First-principles data

Compound & Symmetry & Functional & net spin moment [μ_B/atom] \\
\hline
SBr$_{4}$ & P2$_{1}$3 & r²SCAN+rVV10 & 0.0 \\